According to r2SCAN+rVV10, La6Au2PN (space group P21/c) has a heat of formation of -1.0 eV per atom.
According to r2SCAN, TaMo5 (space group P4/mmm) has a mean imaginary part of the interband dielectric function from 800 to 2500 nm of 30.